Simulation summary

At the PET-OMat-S (machine-learned potential) level, TaC (space group P-62m, no. 189) shows a bulk modulus of 260 GPa. Experiment gives TaC (Fm-3m) a bulk modulus of 330 GPa.

According to PET-OMat-S (machine-learned potential), Ni4PtGe3 (space group Pm) has a bulk modulus of 139 GPa.

At the MACE-MPA-0 (machine-learned potential) level, TiNiSi (space group F-43m, no. 216) shows a bulk modulus of 142 GPa.

At the PET-MAD-S 1.6 (machine-learned potential) level, MgAuF3 (space group Pm-3m, no. 221) shows a bulk modulus of 101 GPa.

According to MACE-MPA-0 (machine-learned potential), CaLa2NbO6 (space group P21/c, no. 14) has a bulk modulus of 128 GPa.

According to PET-OMAD-S (machine-learned potential), Bi (space group Pm-3m, no. 221) (at 10 GPa) has a bulk modulus of 99 GPa. Measurements on Bi (trigonal, R-3m) at ambient pressure find a bulk modulus of 32.7 GPa (single crystal, 295 K, Reuss value from single-crystal elastic constants).

According to MACE-MPA-0 (machine-learned potential), Hf2Ti2NbN5 (space group Imm2, no. 44) has a bulk modulus of 262 GPa.

At the PET-OMAD-S+D3(BJ) (machine-learned potential) level, BaMgS2 (space group R-3m, no. 166) shows a bulk modulus of 62 GPa.